With PBEsol+SOC, we obtain for Ba2Zn7Al in P-4m2 a density of states within about 0.2 eV of the Fermi level of 0.692 states/eV per atom.
With LDA, we obtain for CsNbCl3 in P6_3/mmc (in the unit cell of CsVCl3) (remark: doubtful: the k-mesh, or the interpolation on it, may be too coarse) a density of states within about 0.2 eV of the Fermi level of 0.616 states/eV per atom.
Calculations on Ta4Pd3Au in Pm (+0.5% biaxial strain parallel to (100)) with HSE06 yield a density of states within about 0.2 eV of the Fermi level of 0.506 states/eV per atom.
Calculations on Hf6AlGaN in F-43m with HSE06 yield a density of states within about 0.2 eV of the Fermi level of 0.616 states/eV per atom.
Calculations on TaHgCu in P4/nmm with optB88-vdW yield a density of states within about 0.2 eV of the Fermi level of 0.579 states/eV per atom.
Calculations on Mn2Rh3Sb in P-3m1 (-3% biaxial strain parallel to (0001)) with r2SCAN yield a density of states within about 0.2 eV of the Fermi level of 0.284 states/eV per atom, a spin polarisation near the Fermi level of 54.87 %, a largest spin moment on one atom of 3.976 μB, an energy relative to the unstrained cell of 32.42 meV/atom and a mean in-plane stress, positive in tension of -11.84 GPa.
With r2SCAN+SOC, we obtain for VCoGe2 in P4/nmm (+1% biaxial strain parallel to (001)) a density of states within about 0.2 eV of the Fermi level of 0.709 states/eV per atom.
With LDA, we obtain for WIr in Cmmm a density of states within about 0.2 eV of the Fermi level of 0.733 states/eV per atom and a mean Fermi velocity of 4.134 10⁵ m/s.
Calculations on Hf5Ta in P-62m with r2SCAN yield a density of states within about 0.2 eV of the Fermi level of 1.058 states/eV per atom.
Calculations on Ta3Rh5 in Cmmm with mBEEF yield a density of states within about 0.2 eV of the Fermi level of 0.725 states/eV per atom.
Calculations on TiPt2CoGe2 in P-6m2 with BLYP yield a density of states within about 0.2 eV of the Fermi level of 0.933 states/eV per atom, a spin polarisation near the Fermi level of -10.31 % and a largest spin moment on one atom of 0.462 μB.
With PBEsol, we obtain for IrCo5 in P-62m a density of states within about 0.2 eV of the Fermi level of 1.217 states/eV per atom, a spin polarisation near the Fermi level of -8.67 % and a largest spin moment on one atom of 1.653 μB.
Calculations on Mo2RhCo in P4/mmm with r2SCAN yield a density of states within about 0.2 eV of the Fermi level of 0.608 states/eV per atom, a mean Fermi velocity of 5.568 10⁵ m/s, a shear modulus (Hill average) of 141.6 GPa, a Young's modulus (Hill average) of 364.1 GPa, an elastic constant C11 of 555.5 GPa and an elastic constant C12 of 106.3 GPa.
With sX-LDA, we obtain for CaZrPI in R3m (remark: doubtful: the average over energy may be far from the value at the Fermi level itself, and can even change the other way) a density of states within about 0.2 eV of the Fermi level of 0.424 states/eV per atom.
Calculations on Na2NiS2 in Ibam with PBEsol (remark: not the ground state) yield a density of states within about 0.2 eV of the Fermi level of 0.681 states/eV per atom, a spin polarisation near the Fermi level of 16.12 %, a shear modulus (Hill average) of 14.60 GPa, a Young's modulus (Hill average) of 39.07 GPa, a largest spin moment on one atom of 0.792 μB and a Poisson's ratio (Hill average) of 0.338.
Calculations on Ti4SnC2Se in P-6m2 with r2SCAN yield a density of states within about 0.2 eV of the Fermi level of 0.432 states/eV per atom.
Calculations on CrPd2Ag in P4/mmm with HSE06 yield a density of states within about 0.2 eV of the Fermi level of 0.448 states/eV per atom, a spin polarisation near the Fermi level of 49.81 % and a largest spin moment on one atom of 3.825 μB.
With HSE06, we obtain for BaCu4P2 in R-3m a density of states within about 0.2 eV of the Fermi level of 0.134 states/eV per atom.
With r2SCAN, we obtain for AuAg6 in R-3m (pressure: 5 GPa) a density of states within about 0.2 eV of the Fermi level of 0.262 states/eV per atom.
With r2SCAN+D3(BJ), we obtain for KOsOBr4 in C2/m (-2.4% uniaxial deformation along [001], cell otherwise fixed) a density of states within about 0.2 eV of the Fermi level of 0.841 states/eV per atom, an energy relative to the unstrained cell of 1.938 meV/atom and a uniaxial stress, positive in tension of -0.971 GPa.
Calculations on CoPt6Sn in P4/mmm (+2% biaxial strain parallel to (001)) with r2SCAN yield a density of states within about 0.2 eV of the Fermi level of 0.708 states/eV per atom, a spin polarisation near the Fermi level of -12.03 %, a largest spin moment on one atom of 2.431 μB, an energy relative to the unstrained cell of 9.117 meV/atom and a mean in-plane stress, positive in tension of 4.435 GPa.
With PBEsol, we obtain for ScAg5 in C2/m (+1% biaxial strain parallel to (010)) a density of states within about 0.2 eV of the Fermi level of 0.465 states/eV per atom, an energy relative to the unstrained cell of 0.676 meV/atom and a mean in-plane stress, positive in tension of 0.590 GPa.
With r2SCAN, we obtain for orthorhombic PdSi (pressure: 3 GPa) a density of states within about 0.2 eV of the Fermi level of 0.230 states/eV per atom, a shear modulus (Hill average) of 73.11 GPa, a Young's modulus (Hill average) of 193.1 GPa, a Poisson's ratio (Hill average) of 0.321, a longitudinal speed of sound in a polycrystal of 6.006 km/s and a transverse speed of sound in a polycrystal of 3.085 km/s.
Calculations on La6In2C in Fm-3m (pressure: 1.5 GPa) with optPBE-vdW yield a density of states within about 0.2 eV of the Fermi level of 1.049 states/eV per atom.